Calculated properties

r²SCAN gives Zr4Ir3 (R-3m) an electrons per atom (filled shells, Zr 4d) of 3.0, a band centre from the Fermi level (filled shells, Zr 4d) of -3.07 eV, an electrons per atom (filled shells, Ir 5d) of 7.9 and a band centre from the Fermi level (filled shells, Ir 5d) of -3.78 eV.
r²SCAN gives Ru2TaGe (I4/mmm) an electrons per atom (filled shells, Ge 4p) of 2.8 and a band centre from the Fermi level (filled shells, Ge 4p) of -5.35 eV.
r2SCAN+rVV10 predicts that Rb₄Sc₃USe₈ (R3̄m, rhombohedral) has an electrons per atom (filled shells, Rb 4p) of 6.0, a band centre from the Fermi level (filled shells, Rb 4p) of -12.65 eV, an electrons per atom (filled shells, Sc 3d) of 1.6, an electrons per atom (filled shells, U 6d) of 2.2, an electrons per atom (filled shells, U 5f) of 3.1 and a band centre from the Fermi level (filled shells, U 5f) of -0.71 eV.
r²SCAN gives Y₃CoGa₅ (P6̄2m, hexagonal) an electrons per atom (filled shells, Ga 4p) of 2.3 and a band centre from the Fermi level (filled shells, Ga 4p) of -2.58 eV.
r2SCAN+U predicts that Pb2VO(SeO3)3 (P21/c) has an electrons per atom (filled shells, Pb 6s) of 1.9, a band centre from the valence band top (filled shells, Pb 6s) of -6.09 eV, an electrons per atom (filled shells, Pb 6p) of 0.9, a band centre from the valence band top (filled shells, Pb 6p) of -3.94 eV, an electrons per atom (filled shells, V 3d) of 3.0 and a band centre from the valence band top (filled shells, V 3d) of -3.07 eV.
r²SCAN gives Ti2MnGe2 (P4/mbm) an electrons per atom (filled shells, Ti 3d) of 3.0, a band centre from the Fermi level (filled shells, Ti 3d) of -1.74 eV, an electrons per atom (filled shells, Mn 3d) of 5.7, a band centre from the Fermi level (filled shells, Mn 3d) of -2.60 eV, an electrons per atom (filled shells, Ge 4s) of 1.4 and a band centre from the Fermi level (filled shells, Ge 4s) of -9.46 eV.
r²SCAN gives Zr₂CuIn (P4/mmm, tetragonal) an electrons per atom (filled shells, Zr 4d) of 3.2, a band centre from the Fermi level (filled shells, Zr 4d) of -1.72 eV, an electrons per atom (filled shells, Cu 3d) of 9.6, a band centre from the Fermi level (filled shells, Cu 3d) of -3.36 eV, an electrons per atom (filled shells, In 5s) of 1.1 and a band centre from the Fermi level (filled shells, In 5s) of -6.16 eV.
r²SCAN predicts that Cs₄Pd(PO₄)₂ (P1̄, triclinic) has an electrons per atom (filled shells, O 2p) of 5.1 and a band centre from the valence band top (filled shells, O 2p) of -3.06 eV.
r²SCAN gives Nb₂Au (P4/nmm, tetragonal) an electrons per atom (filled shells, Nb 4d) of 4.2, a band centre from the Fermi level (filled shells, Nb 4d) of -1.89 eV, an electrons per atom (filled shells, Au 5d) of 9.5 and a band centre from the Fermi level (filled shells, Au 5d) of -5.30 eV.
r2SCAN+rVV10 gives C₁₄H₈Cu₂N₆O (C2/c, monoclinic) an electrons per atom (filled shells, N 2p) of 3.5, a band centre from the valence band top (filled shells, N 2p) of -5.22 eV, an electrons per atom (filled shells, H 1s) of 0.6 and a band centre from the valence band top (filled shells, H 1s) of -7.13 eV.
r2SCAN+U+rVV10 gives BiMnCl₆ (C2, monoclinic) an electrons per atom (filled shells, Bi 6s) of 2.0, a band centre from the valence band top (filled shells, Bi 6s) of -9.08 eV, an electrons per atom (filled shells, Bi 6p) of 1.8, an electrons per atom (filled shells, Mn 3d) of 5.1, a band centre from the valence band top (filled shells, Mn 3d) of -3.85 eV and an electrons per atom (filled shells, Cl 3p) of 5.4.
r²SCAN predicts that DyNiGa₄ (Cmcm, orthorhombic) has an electrons per atom (filled shells, Dy 5d) of 2.3, a band centre from the Fermi level (filled shells, Dy 5d) of -2.97 eV, an electrons per atom (filled shells, Ni 3d) of 8.9, a band centre from the Fermi level (filled shells, Ni 3d) of -2.44 eV, an electrons per atom (filled shells, Ga 4s) of 1.1 and a band centre from the Fermi level (filled shells, Ga 4s) of -6.67 eV.
r²SCAN predicts that Zr3Co2Ge3 (Cmcm) has an electrons per atom (filled shells, Ge 4p) of 3.1 and a band centre from the Fermi level (filled shells, Ge 4p) of -3.43 eV.
r²SCAN predicts that YScNi2Bi2 (Pm) has an electrons per atom (filled shells, Y 4d) of 2.3, a band centre from the valence band top (filled shells, Y 4d) of -2.66 eV, an electrons per atom (filled shells, Sc 3d) of 1.9, a band centre from the valence band top (filled shells, Sc 3d) of -2.16 eV, an electrons per atom (filled shells, Ni 3d) of 9.0 and a band centre from the valence band top (filled shells, Ni 3d) of -1.96 eV.
r²SCAN predicts that Sr2Zn4Ge3Bi (P-4m2) has an electrons per atom (filled shells, Bi 6s) of 1.9, a band centre from the Fermi level (filled shells, Bi 6s) of -11.52 eV, an electrons per atom (filled shells, Bi 6p) of 3.9 and a band centre from the Fermi level (filled shells, Bi 6p) of -3.61 eV.
r²SCAN gives YMg11Pt (C2/m) an electrons per atom (filled shells, Y 4d) of 2.7, a band centre from the Fermi level (filled shells, Y 4d) of -1.17 eV, an electrons per atom (filled shells, Pt 5d) of 9.5 and a band centre from the Fermi level (filled shells, Pt 5d) of -3.30 eV.